| Compound | Space group | Case | Theory | Calculated band gap [eV] |
|---|---|---|---|---|
| Ti2Ge | I4/mmm, no. 139 | - | HSE | 0.00 |
| YNi2GeSb | Fmm2, no. 42 | - | r²SCAN | 0.00 |
| LaLuNb2O8 | Cm, no. 8 | ε_biax = +1% in the (001) plane | HISS | 4.99 |
| Rb2HOCl | P2_1/m, no. 11 | - | HSEsol | 5.20 |